Calculated properties

| formula | symmetry | system | functional | remark | result |
|---|---|---|---|---|---|
| RbLiH2Br4 | #23 | - | PBEsol+D3 | - | hole effective mass (harmonic mean over directions) 0.931 m₀; highest Γ-point phonon frequency of the simulation cell 1188 cm-1 |
| 2H-BaNiO3 | - | Cr_Ni, 1 out of 6 | GGA-PBEsol | - | cell spin magnetic moment 2 μ_B; maximum local spin moment 1.396 μ_B |
| In2AlAs2Sb | I-4m2 | (100) surface, 6.5 Å film | GGA-PBEsol | doubtful | work function Φ 4.69 eV |
| rutile-type IrO2 | - | Pd_Ir, 1 out of 8 | HSEsol | - | near-Fermi-level density of states (DOS, window half-width ≈ 0.4 eV) 0.332 states/eV per atom |
| Sc6NiPt3Cu6 | #174 | - | r²SCAN | - | near-Fermi-level density of states (DOS, window half-width ≈ 0.4 eV) 0.650 states/eV per atom; ΔH_mix relative to Sc3Ni2Cu3 (P-62m) and Sc3Pt2Cu3 (P-62m) 4.412 meV atom⁻¹ |
| TaMoSe3Te | - | ultrathin sheet | HISS | - | electron affinity χ 5.13 eV |
| PtSe4 | #14 | - | rVV10 | - | formation energy per atom -0.14 eV atom⁻¹ |
| ordered Ge3.5Si3.5C | #8 | H_i (q = 0), 32 atoms per supercell, pure elements as reference | SevenNet-0 (machine-learned potential) | - | defect formation enthalpy ΔHf -0.40 eV |
| KGeF2Cl | #11 | - | r²SCAN+D3(BJ) | - | formation energy per atom -2.27 eV atom⁻¹ |
| La2Ti2SiO9 | #12 | Sn_Ti (site 1 of 2), 1 out of 4 | r²SCAN+rVV10 | doubtful: it includes the strain energy of another functional's geometry | substitutional energy 5.11 eV |
| IrB(11-20) surface | #187 | d_slab = 7.5 Å | SOGGA | - | γ_surf 2.76 J/m2 |
| BaLaNO | #29 | N_i (q = 0), 32-atom supercell | HSE06 | - | maximum host-atom displacement Δr_max 0.220 angstrom |